Within PET-MAD-S 1.6 (machine-learned potential), Sn2Ca6NF (Fm-3m) is found to have a formation energy of -1.45 eV per atom.
La8As3PSe4 (C2) was studied in DFT (r2SCAN), where its formation energy equals -2.11 eV per atom.
ZrNb2Co4Ge4 (Immm) was studied in hybrid DFT (HSE06), where its formation energy equals -0.30 eV per atom.
Within DFT (r2SCAN), RhTi2 (I4/mmm) is found to have a formation energy of -0.68 eV per atom.
Hf3TaSe8 (P2/m) was studied in MS-B86bl (remark: doubtful: it includes the strain energy of another functional's geometry), where its formation energy equals -1.13 eV per atom.
Sr5CaHfO8 (Immm) was studied in MACE-MPA-0 (machine-learned potential), where its formation energy equals -3.09 eV per atom.
Ga3AlCo2Ir4Hf2Ti4 (Fmm2) was studied in DFT (r2SCAN), where its formation energy equals -0.63 eV per atom.
Sr3Al2Ge2 (Immm) was studied in DFT (r2SCAN), where its formation energy equals -0.61 eV per atom.
cation-ordered orthorhombic zinc titanium nitride was studied in DFT-PBEsol, where its formation energy equals -0.94 eV per atom.
Within DFT-PBEsol, Y2HfP3 (I4/mmm) is found to have a formation energy of -1.54 eV per atom.
SnTi3Zr4O16 (Pmm2) was studied in MACE-MPA-0 (machine-learned potential), where its formation energy equals -3.11 eV per atom.
In2Ce3LaGe4 (Amm2) was studied in DFT-PBEsol, where its formation energy equals -0.68 eV per atom.
Li3Cs2I5 (C2/m) was studied in r2SCAN+D4 (remark: doubtful: it includes the strain energy of another functional's geometry), where its formation energy equals -1.72 eV per atom.
NbZr3HfN5 (Imm2) was studied in DFT (LDA) (remark: doubtful: it includes the strain energy of another functional's geometry), where its formation energy equals -2.02 eV per atom.
Co2Cr2VNb3 (I4mm) was studied in PET-OMat-S (machine-learned potential), where its formation energy equals -0.01 eV per atom.
A sheet of H3CdSI3 (P1) (1 layer) was studied in GAM (remark: doubtful: it includes the strain energy of another functional's geometry), where its formation energy equals -0.34 eV per atom.